Computed values

formula & symmetry & system & functional & strain energy [meV/atom] & average in-plane normal stress (+ tensile, − compressive) [GPa] \\
\hline
CaTl₂Si₂ & No. 99 & +0.5% biaxial strain in the (110) plane & PBE & 0.267 & 0.294 \\